DFT results

Compound; Space group; Functional; Remark; E_surf [J/m^2]
monoclinic KAgTa2Si4O14(10-1) surface; P21; r²SCAN; perhaps lowered by a distortion; 1.2